Calculated properties

[PBE0] 3R-copper aluminum oxide, +1.5% biaxial strain in the (10-10) plane: theoretical bandgap = 4.04 eV
[PBEsol+D3(BJ)] Mg2CdZnO4 (R3m): heat of formation = -2.15 eV per atom
[HSE] monoclinic MgCdZn₃SSe₄ (Cm): theoretical bandgap = 2.47 eV
[rVV10] monoclinic NbW₂S₄Te₂ (Cm), at 1.5 GPa (remark: without LO-TO splitting): highest phonon wavenumber at q = 0 (without LO–TO splitting) = 376 cm-1
[LDA] trigonal Be₆TeO₅ (P31m): heat of formation = -2.21 eV per atom
[r²SCAN] orthorhombic AgPt₃Cu₂Al₂ (Fmmm): heat of formation = -0.56 eV per atom
[r²SCAN] monoclinic LaBrI₂ (P2₁/m): lowest optical phonon frequency at Γ (imaginary shown as negative) = 55.36 cm-1, mean high-frequency relative permittivity = 4.778, mean long-wavelength refractive index = 2.186
[GGA-PBEsol] tetragonal TaFe₂Ni (P4/mmm), at 2.5 GPa (remark: without LO-TO splitting): highest phonon wavenumber at q = 0 (without LO–TO splitting) = 280 cm-1